Computed values

Task: estimate the ωB97X-D3(BJ) result for the gas-phase ligand exchange Co(CH2CHCH2)(CO)3 + SiH2Cl2 → CoH(CO)3 + SiHCl2CH2CHCH2.
Answer: Co-H distance (new bond in the first product) 1.50 Å, Co-H Mayer bond order (new bond in the first product) 0.70, Hirshfeld charge on the Co in the first product -0.07 e, Si-C distance (new bond in the second product) 1.86 Å, Si-C Mayer bond order (new bond in the second product) 1.08 and Hirshfeld charge on the Si in the second product 0.36 e

Task: estimate the rev-vdW-DF2 on r2SCAN+rVV10 geometries result for one selenium atom on free-standing single-layer hexagonal BN containing a single boron vacancy (at the transition state for passing through).
Answer: net spin moment 1 μB